Computed values

hexagonal ruthenium metal (P63/mmc), decohesion at a (0001) layer of interstitial oxygen atoms, O areal density 3.95 nm⁻², i.e. 1 per 4 in-plane primitive cells, uncharged cell, interlayer spacing 2.13 Å at the cut by r2SCAN+rVV10 on r2SCAN geometries (remark: not checked against measurements) → change in the rigid work of separation per O atom (from the pure crystal's) -2.74 eV, peak traction (in rigid separation, estimated at r2SCAN's peak opening) 37.2 GPa, relative change in the peak traction (from the pure crystal's, estimated at r2SCAN's peak opening) -11.5 %